DFT results

- beta-MoGe₂(001) surface: r²SCAN (remark: on (001), next to Ge) barrier to splitting gaseous H2O in r2SCAN 0.53 eV, barrier to splitting adsorbed H2O in r2SCAN 0.70 eV, transition-state energy for splitting H2O in r2SCAN 0.525 eV, energy of H2O's fragments side by side in r2SCAN -0.43 eV